Compound	Space group	Functional	Shear modulus [GPa]	Young's modulus [GPa]
SrCaBiTaO₆	R3	r²SCAN	46	121
Ca₂Y₂HfCO₂N₂	R3m	r²SCAN	108	262
Ba₂Zr₂Al₇	P3̄m1	r²SCAN	17	42
RhPtGe₂	P2₁/m	r²SCAN	81	211